{"compound": "monoclinic Mg₂Zn₈Se₂TeS₇", "space_group": "Pm", "method": "LDA", "mean electron mass [electron masses]": 0.15}
{"compound": "(100)-oriented orthorhombic BaZnOS surface", "space_group": "Pca2₁", "system": "6.2 Å thick", "method": "vdW-DF3-opt1", "electron affinity [eV]": 2.3}